First-principles data

CaO2C2N2 (space group C2/m)
functional: r2SCAN, of the electrons alone
optical birefringence: 0.309
refr. index: 1.622

TlKCl2 (space group P4/mmm)
functional: r2SCAN, of the electrons alone, at long wavelengths
optical birefringence: 0.080
refr. index: 1.896

GeICl (space group Pnma)
functional: r2SCAN, of the electrons alone, at long wavelengths
optical birefringence: 0.578
refr. index: 2.355

TlIBr2 (space group R-3m)
functional: r2SCAN, of the electrons alone
optical birefringence: 0.758
refr. index: 2.342

PdLi2I6 (space group C2/m)
functional: r2SCAN, of the electrons alone, at long wavelengths
optical birefringence: 1.588
refr. index: 2.649

GaI (space group Cmcm)
functional: r2SCAN, of the electrons alone
optical birefringence: 0.110
refr. index: 3.062

ZnSi(BO3)2 (space group R-3)
functional: HSE06, of the electrons alone, at long wavelengths
optical birefringence: 0.087
refr. index: 1.786

Zn2(NH2)F3 (space group Pc)
functional: r2SCAN, of the electrons alone, at long wavelengths
optical birefringence: 0.047
refr. index: 1.599

CuSbTe2 (space group P3m1)
functional: HSE06, of the electrons alone, at long wavelengths
optical birefringence: 1.343
refr. index: 5.040

TlGeSbTe3 (space group P3m1)
functional: r2SCAN, of the electrons alone, at long wavelengths
optical birefringence: 0.544
refr. index: 6.050

RaNaP (space group P63/mmc)
functional: r2SCAN, of the electrons alone, at long wavelengths
optical birefringence: 0.163
refr. index: 2.752

InLiTe2 (space group I222)
functional: r2SCAN, of the electrons alone, at long wavelengths
optical birefringence: 0.383
refr. index: 2.715

ordered Ga0.5Al0.5As (space group P-4m2)
functional: r2SCAN, of the electrons alone, at long wavelengths
optical birefringence: 0.014
refr. index: 3.103

Rb2TeI2Cl4 (space group P-1)
functional: r2SCAN, of the electrons alone, at long wavelengths
optical birefringence: 0.383
refr. index: 1.968

Ca(ClO2)2 (space group C2/m)
functional: r2SCAN, of the electrons alone, at long wavelengths
optical birefringence: 0.350
refr. index: 1.806

NiScP (space group F-43m)
functional: r2SCAN, of the electrons alone, at long wavelengths
optical birefringence: 0.000
refr. index: 3.894